Calculated properties

We ran DFT (r2SCAN) on Fe2VAl [#225] and found that its rms displacement along one axis at 0 K (Fe) is 0.035 Å, its rms displacement along one axis at 0 K (V) is 0.037 Å and its rms displacement along one axis at 0 K (Al) is 0.043 Å. We ran r2SCAN+rVV10 on KAl2(PO4)2(OH)·4H2O [#32] and found that its rms displacement along one axis at 0 K (K) is 0.062 Å, its rms displacement along one axis at 0 K (Al) is 0.045 Å, its rms displacement along one axis at 0 K (H) is 0.137 Å, its rms displacement along one axis at 0 K (P) is 0.040 Å and its rms displacement along one axis at 0 K (O) is 0.060 Å. When Sr2MnN3 [#2] is calculated with DFT (r2SCAN), the rms displacement along one axis at 0 K (Sr) is 0.041 Å, the rms displacement along one axis at 0 K (Mn) is 0.037 Å and the rms displacement along one axis at 0 K (N) is 0.060 Å. We ran r2SCAN+rVV10 on C14H24Cl12MnN8Nb6 [#225] and found that its rms displacement along one axis at 0 K (Mn) is 0.047 Å, its rms displacement along one axis at 0 K (Nb) is 0.037 Å, its rms displacement along one axis at 0 K (C) is 0.076 Å, its rms displacement along one axis at 0 K (N) is 0.081 Å, its rms displacement along one axis at 0 K (H) is 0.156 Å and its rms displacement along one axis at 0 K (Cl) is 0.056 Å. We ran r2SCAN+rVV10 on Rb3Rh2Br9 [P63/mmc] and found that its rms displacement along one axis at 0 K (Rb) is 0.060 Å, its rms displacement along one axis at 0 K (Rh) is 0.038 Å and its rms displacement along one axis at 0 K (Br) is 0.052 Å. We ran DFT (r2SCAN) on L21 Co2FeAl and found that its rms displacement along one axis at 0 K (Co) is 0.037 Å, its rms displacement along one axis at 0 K (Fe) is 0.037 Å and its rms displacement along one axis at 0 K (Al) is 0.046 Å. We ran DFT (r2SCAN) on Zr3Cu4Si2 [#189] and found that its rms displacement along one axis at 0 K (Zr) is 0.035 Å, its rms displacement along one axis at 0 K (Cu) is 0.042 Å and its rms displacement along one axis at 0 K (Si) is 0.046 Å. We ran r2SCAN+rVV10 on ZnIn2Se4 [I-4] and found that its rms displacement along one axis at 0 K (Zn) is 0.050 Å, its rms displacement along one axis at 0 K (In) is 0.042 Å and its rms displacement along one axis at 0 K (Se) is 0.045 Å.